Computed values

crystal	symmetry	functional	remark	total magnetic moment per atom [μ_B/atom]
PbGa2GeS6	P1	r2SCAN+rVV10	-	0.00
PtGa	Pnma	r2SCAN	-	0.00
PbBiO2I	I4mm	r2SCAN	-	0.00
LiMg4Au5Ge5	Imm2	r2SCAN	-	0.00
LiPt2Cu	Pmm2	PBEsol	-	0.00
Hf2Te3I	P3m1	rev-vdW-DF2	-	0.00
LiInHPO3	C2	r2SCAN+rVV10	-	0.00
BaSnS2	R-3m	r2SCAN+rVV10	-	0.00
K2TcH9	P-62m	r2SCAN	-	0.00
Ge2TeI2	P-3m1	r2SCAN+rVV10	-	0.00
LaAgO2	P21/c	r2SCAN	-	0.00
CsLiThTe3	Cmcm	r2SCAN	-	0.00
TaV4C5	I4/m	r2SCAN	-	0.00
Na2CuSn14As2	F-43m	r2SCAN	-	0.00
CdI2-type TiTe2	-	r2SCAN+D4	-	0.00
K2LiCoF6	P-3m1	r2SCAN+U	-	0.00
Ir4CdB3	Pmmm	r2SCAN	-	0.00
NbO2(OCN)	Pc	rev-vdW-DF2	-	0.00
NaBe4P3	P4/mmm	r2SCAN+rVV10	-	0.00
tetragonal RbTaO3	-	r2SCAN	-	0.00
ZnB2N2	P-3m1	PBEsol	-	0.00
MoB2C	R-3m	r2SCAN	-	0.00
SrIrN	P4/mmm	rev-vdW-DF2	-	0.00
Na2AuSn3	P63/mmc	PBEsol	-	0.00
ZrGeO4	I41/a	r2SCAN	-	0.00
Ti2Hg2C	P-3m1	PBEsol	-	0.00
Y7Pt3	P63mc	PBEsol	the magnetic order is undecided	0.14
Li4RuH5	I4/m	r2SCAN	-	0.00
Ta4N5	I4/m	r2SCAN	-	0.00
MnRh2H	I-4m2	r2SCAN	-	0.00
Th2Ru6C5	P4/mbm	r2SCAN	-	0.00
Pt3Sn2Se6	P3m1	HSE06	-	0.00